Simulation summary

Rb3SmTm2S6 (space group C2/m)
functional: r2SCAN+rVV10 shifted to the HSE06 gap
refractive index at 589 nm (perpendicular to the ab plane): 2.17
refractive index at 589 nm (along b): 2.28
refractive index at 589 nm (along a): 2.28

LaHCl2 (space group P63/mmc)
functional: r2SCAN+rVV10 shifted to the HSE06 gap
refractive index at 589 nm (across c): 2.01
refractive index at 589 nm (along c): 1.86

Rb3Cd2CrCl9 (space group C2/m)
functional: r2SCAN+U+rVV10 shifted to the HSE06 gap
refractive index at 589 nm (nearly perpendicular to the ab plane): 1.80
refractive index at 589 nm (along b): 1.81
refractive index at 589 nm (at 7° from a): 2.00

BaSm2CoO5 (space group #71)
functional: r2SCAN+U shifted to the HSE06 gap
refractive index at 589 nm (along a): 2.11
refractive index at 589 nm (along b): 2.08
refractive index at 589 nm (along c): 2.10

HgIn2NpBr6 (space group #146)
functional: r2SCAN+rVV10 shifted to the HSE06 gap
refractive index at 589 nm (across c): 2.07
refractive index at 589 nm (along c): 2.04

C15H15NSe2 (space group #2)
functional: r2SCAN+rVV10 shifted to the HSE06 gap
refractive index at 589 nm (at 33° from c): 1.72
refractive index at 589 nm (at 60° from b): 1.96
refractive index at 589 nm (at 36° from a): 2.08

C12H12N2O6 (space group #2)
functional: r2SCAN+rVV10 shifted to the HSE06 gap
refractive index at 589 nm (at 29° from a): 1.49
refractive index at 589 nm (at 28° from b): 1.86
refractive index at 589 nm (at 30° from c): 1.98

NaBa3OsO6 (space group #167)
functional: r2SCAN shifted to the HSE06 gap
refractive index at 589 nm (across c): 2.16
refractive index at 589 nm (along c): 2.21